First-principles data

r²SCAN gives nitrogen at the Σ13 (314̄0)[0001] symmetric tilt boundary of hexagonal close-packed Ru (area per solute atom of 0.83 nm²) (remark: not checked against measurements; the host has moments that may be an artifact) a free surface segregation energy of an interstitial solute relative to bulk Ru, solute left in place on cleaving (< 0 when bound) of -2.53 eV.